First-principles data

crystal & symmetry & system & functional & remark & result \\
\hline
paraguanajuatite (Bi$_2$Se$_3$) & - & copper at the bismuth position (Cu$_{\mathrm{Bi}}$) & r2SCAN+rVV10 & the spin is unsure & unpaired electron count at charge -1 1; unpaired electron count at charge -2 0.0 \\
ferroelectric LiNbO3 & R3c & interstitial Ag & DFT-r2SCAN & the spin is unsure; a lower state may be missing; the guest may have taken a host atom's site & unpaired electron count at charge +5 0.0; unpaired electron count at charge +4 1; unpaired electron count at charge +2 1; unpaired electron count at charge +1 0.0; Ag site-projected magnetic moment inside the PAW augmentation sphere, defect charge +4 0.30 μ_B; Ag site-projected magnetic moment inside the PAW augmentation sphere, defect charge +2 0.45 μ_B \\
ordered In$_{0.5}$Al$_{0.5}$P & P$\bar{4}$m2 & tantalum interstitial defect (Ta$_{\mathrm{i}}$) & DFT-r2SCAN & the spin is unsure; a lower state may be missing & unpaired electron count at charge +4 1; unpaired electron count at charge +2 3; unpaired electron count at charge +1 2; unpaired electron count at charge 0 1; unpaired electron count at charge -1 0.0; Ta site-projected magnetic moment inside the PAW augmentation sphere, defect charge +4 0.37 μ_B \\
ordered Mg$_{0.125}$Zn$_{0.875}$Se & F$\bar{4}$3m & manganese interstitial defect (Mn$_{\mathrm{i}}$), alloy with an ordered atomic arrangement & DFT-r2SCAN & a lower state may be missing & unpaired electron count at charge +2 5; unpaired electron count at charge +1 4; Mn site-projected magnetic moment inside the PAW augmentation sphere, defect charge +2 4.24 μ_B; Mn site-projected magnetic moment inside the PAW augmentation sphere, defect charge +1 3.84 μ_B \\
ordered Sc$_{0.125}$Al$_{0.875}$N & Cm & silver at the aluminum position (Ag$_{\mathrm{Al}}$), atomically ordered alloy, substitution at the 2a Wyckoff site, 4 neighbouring N atoms, average site–N distance 1.91 Å & DFT-r2SCAN & the spin is unsure & unpaired electron count at charge +1 1; unpaired electron count at charge 0 2; unpaired electron count at charge -1 1; unpaired electron count at charge -2 0.0; Ag site-projected magnetic moment inside the PAW augmentation sphere, defect charge +1 0.16 μ_B; Ag site-projected magnetic moment inside the PAW augmentation sphere, defect charge 0 0.41 μ_B \\
BiSbTe3 & P2/m & vanadium (V, which isn't a vacancy) on Sb's site, an ordered alloy & r2SCAN+rVV10 & - & unpaired electron count at charge 0 2; unpaired electron count at charge -1 3; V site-projected magnetic moment inside the PAW augmentation sphere, defect charge 0 2.25 μ_B; V site-projected magnetic moment inside the PAW augmentation sphere, defect charge -1 2.55 μ_B \\
ordered Ga$_{0.875}$Al$_{0.125}$As & F$\bar{4}$3m & rhenium at the gallium position (Re$_{\mathrm{Ga}}$), atomically ordered alloy, substitution at the 4a Wyckoff site, 4 neighbouring As atoms, average site–As distance 2.46 Å & DFT-r2SCAN & the spin is unsure & unpaired electron count at charge +2 2; unpaired electron count at charge +1 1; unpaired electron count at charge 0 0.0; Re site-projected magnetic moment inside the PAW augmentation sphere, defect charge +2 1.36 μ_B; Re site-projected magnetic moment inside the PAW augmentation sphere, defect charge +1 0.72 μ_B \\
stibnite Sb$_2$S$_3$ & - & carbon at the antimony position (C$_{\mathrm{Sb}}$), Wyckoff position 4c, coordinated by 5 S at an average distance of 2.70 Å & r2SCAN+rVV10 & - & unpaired electron count at charge +1 0.0; unpaired electron count at charge 0 1; unpaired electron count at charge -1 0.0; C site-projected magnetic moment inside the PAW augmentation sphere, defect charge 0 0.29 μ_B \\
rhombohedral YOF & R$\bar{3}$m & gold at the yttrium position (Au$_{\mathrm{Y}}$) & DFT-r2SCAN & the spin is unsure & unpaired electron count at charge 0 0.0; unpaired electron count at charge -1 1; unpaired electron count at charge -2 0.0; unpaired electron count at charge -4 0.0; Au site-projected magnetic moment inside the PAW augmentation sphere, defect charge -1 0.48 μ_B \\
zinc-blende CdS & F-43m & Ba on Cd's site & DFT-r2SCAN & - & unpaired electron count at charge +1 1; unpaired electron count at charge 0 0.0 \\
ferroelectric LiTaO$_3$ & R3c & strontium at the lithium position (Sr$_{\mathrm{Li}}$) & DFT-r2SCAN & - & unpaired electron count at charge +1 0.0; unpaired electron count at charge 0 1 \\
rhombohedral LaAlO$_3$ & R$\bar{3}$c & lithium at the aluminum position (Li$_{\mathrm{Al}}$) & DFT-r2SCAN & - & unpaired electron count at charge 0 0.0; unpaired electron count at charge -1 1; unpaired electron count at charge -2 0.0 \\